Calculated properties

* AgAl2 (space group Pmmn): r²SCAN bare conduction-electron plasma energy E_p 8.53 eV, smallest principal Drude plasma energy ħω_p 7.87 eV, position of the lowest plasmon resonance 14.61 eV, quasi-static Q_LSPR (−ε_1/ε_2) at 633 nm 1.3, solar absorptivity of the opaque material 17 %, T_vis of a 10 nm film 15 %
* rhombohedral C4NTi8 (space group R-3m, No. 166): r²SCAN bare conduction-electron plasma energy E_p 2.38 eV, smallest principal Drude plasma energy ħω_p 1.79 eV, quasi-static Q_LSPR (−ε_1/ε_2) at 633 nm 0.06, solar absorptivity of the opaque material 48 %, T_vis of a 10 nm film 33 %, average imaginary part of the interband relative permittivity (800–2500 nm) 34
* LuPtIn (space group P-62m): r²SCAN bare conduction-electron plasma energy E_p 4.18 eV, smallest principal Drude plasma energy ħω_p 3.40 eV, solar absorptivity of the opaque material 45 %, T_vis of a 10 nm film 26 %, average imaginary part of the interband relative permittivity (800–2500 nm) 24
* rhombohedral Ag7Mg2Sr3 (space group R-3m, No. 166): r²SCAN bare conduction-electron plasma energy E_p 4.31 eV, smallest principal Drude plasma energy ħω_p 3.85 eV, position of the lowest plasmon resonance 8.31 eV, quasi-static Q_LSPR (−ε_1/ε_2) at 633 nm 2.2, solar absorptivity of the opaque material 19 %, T_vis of a 10 nm film 48 %
* cubic CuLaPdY (space group F-43m, No. 216): r²SCAN bare conduction-electron plasma energy E_p 4.71 eV, position of the lowest plasmon resonance 11.38 eV, solar absorptivity of the opaque material 42 %, T_vis of a 10 nm film 37 %, average imaginary part of the interband relative permittivity (800–2500 nm) 23
* tetragonal Mg4NiPt5 (space group P4/mmm, No. 123): r²SCAN bare conduction-electron plasma energy E_p 6.13 eV, smallest principal Drude plasma energy ħω_p 5.55 eV, quasi-static Q_LSPR (−ε_1/ε_2) at 633 nm 0.50, solar absorptivity of the opaque material 33 %, T_vis of a 10 nm film 26 %, spectral width of the indefinite-permittivity range 0.00 eV
* orthorhombic Au2LaY3 (space group Pmc21, No. 26): r²SCAN bare conduction-electron plasma energy E_p 2.35 eV, smallest principal Drude plasma energy ħω_p 1.72 eV, position of the lowest plasmon resonance 11.99 eV, quasi-static Q_LSPR (−ε_1/ε_2) at 633 nm 0.21, solar absorptivity of the opaque material 45 %, T_vis of a 10 nm film 31 %
* trigonal ditungsten carbide (W2C) (space group P-31m, No. 162): r²SCAN bare conduction-electron plasma energy E_p 5.06 eV, solar absorptivity of the opaque material 39 %, T_vis of a 10 nm film 22 %, spectral width of the indefinite-permittivity range 0.00 eV, average imaginary part of the interband relative permittivity (800–2500 nm) 48
* C2InTi3 MAX phase: r²SCAN bare conduction-electron plasma energy E_p 3.45 eV, smallest principal Drude plasma energy ħω_p 1.97 eV, position of the lowest plasmon resonance 12.77 eV, solar absorptivity of the opaque material 48 %, T_vis of a 10 nm film 24 %, spectral width of the indefinite-permittivity range 0.00 eV
* hexagonal Al3Ca3CuSn2 (space group P-62m, No. 189): r²SCAN bare conduction-electron plasma energy E_p 2.98 eV, position of the lowest plasmon resonance 13.24 eV, quasi-static Q_LSPR (−ε_1/ε_2) at 633 nm 0.08, solar absorptivity of the opaque material 41 %, T_vis of a 10 nm film 21 %, spectral width of the indefinite-permittivity range 0.00 eV
* orthorhombic OSc4Y (space group Cmcm, No. 63): r²SCAN bare conduction-electron plasma energy E_p 2.24 eV, smallest principal Drude plasma energy ħω_p 1.86 eV, position of the lowest plasmon resonance 7.39 eV, quasi-static Q_LSPR (−ε_1/ε_2) at 633 nm 0.12, solar absorptivity of the opaque material 46 %, T_vis of a 10 nm film 33 %
* rhombohedral CuPt2Sc4Zn (space group R-3m, No. 166): r²SCAN bare conduction-electron plasma energy E_p 4.65 eV, position of the lowest plasmon resonance 13.14 eV, quasi-static Q_LSPR (−ε_1/ε_2) at 633 nm 0.56, solar absorptivity of the opaque material 41 %, T_vis of a 10 nm film 58 %, spectral width of the indefinite-permittivity range 0.00 eV
* tetragonal BMg2Pd4Pt2 (space group I4/mmm, No. 139): r²SCAN bare conduction-electron plasma energy E_p 4.23 eV, smallest principal Drude plasma energy ħω_p 4.09 eV, quasi-static Q_LSPR (−ε_1/ε_2) at 633 nm 0.49, solar absorptivity of the opaque material 37 %, T_vis of a 10 nm film 23 %, spectral width of the indefinite-permittivity range 0.00 eV
* La2AlSn (space group Amm2): r²SCAN bare conduction-electron plasma energy E_p 2.47 eV, smallest principal Drude plasma energy ħω_p 1.68 eV, position of the lowest plasmon resonance 12.09 eV, solar absorptivity of the opaque material 52 %, T_vis of a 10 nm film 25 %, spectral width of the indefinite-permittivity range 0.00 eV
* tetragonal Pt3SiY (space group I4mm, No. 107): r²SCAN bare conduction-electron plasma energy E_p 4.08 eV, smallest principal Drude plasma energy ħω_p 3.93 eV, position of the lowest plasmon resonance 15.05 eV, quasi-static Q_LSPR (−ε_1/ε_2) at 633 nm 0.10, solar absorptivity of the opaque material 42 %, T_vis of a 10 nm film 23 %
* tetragonal CaP2RhRu (space group I-4m2, No. 119): r²SCAN bare conduction-electron plasma energy E_p 3.85 eV, smallest principal Drude plasma energy ħω_p 3.59 eV, position of the lowest plasmon resonance 18.12 eV, solar absorptivity of the opaque material 48 %, T_vis of a 10 nm film 26 %, spectral width of the indefinite-permittivity range 0.00 eV